compound & case & theory & remark & transition level above valence band of SnO (+2/+1) [eV] \\
\hline
V_O near the amorphous-Al2O3/SnO(001) interface & d = 6.1 Å from interface 2 into a-Al2O3, local coordination 3 × Al & TASK & one site in one model; one charge is only metastable; a lower structure may be missing; the same calculation in HSE06 missed its lab check & 1.07 \\